Computed values

In3AlSe6 in Cm by r2SCAN+D3(BJ) (remark: without LO-TO splitting) → ω_max(Γ) 443 cm⁻¹